At the MEAM (force field) level, MoPt<sub>2</sub> (space group Immm, #71) (-1% [100] uniaxial strain) shows a frequency of the lowest Γ-point optical mode (negative values denote imaginary frequencies) of 84.76 1/cm.
At the MS0 level, BaPdSiGe₂ (space group I4mm) shows a DOS within ~0.2 eV of E<sub>F</sub> of 0.369 states/eV per atom.
At the EAM (force field) level, PtAg<sub>5</sub> (space group P-6m2, #187) shows a bulk modulus K of 122 GPa.
According to PBEsol, Cd<sub>2</sub>ZnTe<sub>3</sub> (space group P3m1, #156) has a frequency of the lowest Γ-point optical mode (negative values denote imaginary frequencies) of 26.85 1/cm.